Simulation summary

- rutile NbO$_{2}$: r2SCAN Δa/a (%) per 1% ΔV/V 0.29, percentage change in lattice constant c for a volume change of 1% 0.42
- Ag3Hg2In3Te8 (space group P-4): r²SCAN+rVV10 one-dimensional r.m.s. amplitude of vibration of silver atoms at 0 K 0.055 Å, one-dimensional r.m.s. amplitude of vibration of mercury atoms at 0 K 0.049 Å, one-dimensional r.m.s. amplitude of vibration of indium atoms at 0 K 0.045 Å, one-dimensional r.m.s. amplitude of vibration of tellurium atoms at 0 K 0.043 Å